Simulation summary

At the r²SCAN level, Mg17PdZn11 in Cm, monoclinic shows a product of resistivity and electron mean free path along the least favourable axis of 19.6 ×10⁻¹⁶ Ω m².

At the r²SCAN level, Mn2CuZn6 in P6/mmm, hexagonal shows a product of resistivity and electron mean free path along the least favourable axis of 19.8 ×10⁻¹⁶ Ω m².

According to r²SCAN, ScPt in Pnma, orthorhombic has a product of resistivity and electron mean free path along the least favourable axis of 25.0 ×10⁻¹⁶ Ω m².

At the r²SCAN level, Ag9Au2Sn in P4/mmm, tetragonal shows a product of resistivity and electron mean free path along the least favourable axis of 13.2 ×10⁻¹⁶ Ω m².

At the r²SCAN level, Ca3Ni7Cu2 in R-3m shows a product of resistivity and electron mean free path along the least favourable axis of 22.5 ×10⁻¹⁶ Ω m² and a degree of spin polarization of the current of 10 %.

According to r²SCAN, Ti2V3Mn in R-3m, rhombohedral has a product of resistivity and electron mean free path along the least favourable axis of 12.0 ×10⁻¹⁶ Ω m².

At the r²SCAN level, Y6RhIn2 in P-62m, hexagonal shows a product of resistivity and electron mean free path along the least favourable axis of 48.7 ×10⁻¹⁶ Ω m² and a degree of spin polarization of the current of 11 %.

At the r²SCAN level, Hf4NbC4 in I4/m shows a product of resistivity and electron mean free path along the least favourable axis of 16.4 ×10⁻¹⁶ Ω m².

According to r²SCAN, SrRhSi2 in Cmcm, orthorhombic has a product of resistivity and electron mean free path along the least favourable axis of 28.1 ×10⁻¹⁶ Ω m².

At the r2SCAN+rVV10 level, Ag2GaTe3 in Cc, monoclinic shows a product of resistivity and electron mean free path along the least favourable axis of 47.6 ×10⁻¹⁶ Ω m².

According to r²SCAN, ordered V2Ga2.5Al0.5 in P4/m, tetragonal has a product of resistivity and electron mean free path along the least favourable axis of 25.5 ×10⁻¹⁶ Ω m².

At the r²SCAN level, Hf2ZnN in R-3m shows a product of resistivity and electron mean free path along the least favourable axis of 22.5 ×10⁻¹⁶ Ω m².

At the r²SCAN level, Y2MgNi2 in P4/mbm shows a product of resistivity and electron mean free path along the least favourable axis of 16.8 ×10⁻¹⁶ Ω m².

At the r²SCAN level, YNi3Al9 in R32, rhombohedral shows a product of resistivity and electron mean free path along the least favourable axis of 36.2 ×10⁻¹⁶ Ω m².

According to r²SCAN, V2NiPt5 in Pbam, orthorhombic has a product of resistivity and electron mean free path along the least favourable axis of 14.7 ×10⁻¹⁶ Ω m² and a degree of spin polarization of the current of 45 %.

At the r²SCAN level, Ti3NbAu2C2 in P3m1 shows a product of resistivity and electron mean free path along the least favourable axis of 17.5 ×10⁻¹⁶ Ω m².

According to r²SCAN, Rh3In3Ga in R-3m has a product of resistivity and electron mean free path along the least favourable axis of 16.5 ×10⁻¹⁶ Ω m².

According to r²SCAN, Li3Pd2Sn in Fddd, orthorhombic has a product of resistivity and electron mean free path along the least favourable axis of 20.9 ×10⁻¹⁶ Ω m².

According to r²SCAN, Sc3Ru3GeAs2 in P-62m, hexagonal has a product of resistivity and electron mean free path along the least favourable axis of 144 ×10⁻¹⁶ Ω m².

According to r²SCAN, Cr2Pt8P in P4/mmm, tetragonal has a product of resistivity and electron mean free path along the least favourable axis of 19.7 ×10⁻¹⁶ Ω m² and a degree of spin polarization of the current of 25 %.

According to r²SCAN, Ti2Rh5Au in Pbam, orthorhombic has a product of resistivity and electron mean free path along the least favourable axis of 15.1 ×10⁻¹⁶ Ω m².

At the r²SCAN level, NbPd8Cu2 in C2/m, monoclinic shows a product of resistivity and electron mean free path along the least favourable axis of 23.6 ×10⁻¹⁶ Ω m².

According to r²SCAN, ordered ScSn0.5Ge0.5 in P21/m, monoclinic has a product of resistivity and electron mean free path along the least favourable axis of 56.8 ×10⁻¹⁶ Ω m².

According to r²SCAN, SmCoSi2 in Cmcm, orthorhombic has a product of resistivity and electron mean free path along the least favourable axis of 35.2 ×10⁻¹⁶ Ω m².

According to r2SCAN+U, Ca2MgFeO6 in C2/m has a product of resistivity and electron mean free path along the least favourable axis of 42.2 ×10⁻¹⁶ Ω m² and a degree of spin polarization of the current of -100 %.

At the r²SCAN level, La3RhC4 in C2/m, monoclinic shows a product of resistivity and electron mean free path along the least favourable axis of 64.2 ×10⁻¹⁶ Ω m².

At the r²SCAN level, Y2Co3ZnGe4 in P-4m2, tetragonal shows a product of resistivity and electron mean free path along the least favourable axis of 51.7 ×10⁻¹⁶ Ω m².

At the r²SCAN level, YNi4Zn2 in I4/mmm shows a product of resistivity and electron mean free path along the least favourable axis of 17.0 ×10⁻¹⁶ Ω m².

At the r²SCAN level, Y3Cu5 in Cmcm, orthorhombic shows a product of resistivity and electron mean free path along the least favourable axis of 29.0 ×10⁻¹⁶ Ω m².

At the r²SCAN level, TmPdGa in Pnma, orthorhombic shows a product of resistivity and electron mean free path along the least favourable axis of 23.7 ×10⁻¹⁶ Ω m².

At the r²SCAN level, SrAu2InAl in I-4m2 shows a product of resistivity and electron mean free path along the least favourable axis of 17.3 ×10⁻¹⁶ Ω m².

According to r²SCAN, Y3Pt2Al9 in Immm, orthorhombic has a product of resistivity and electron mean free path along the least favourable axis of 36.4 ×10⁻¹⁶ Ω m².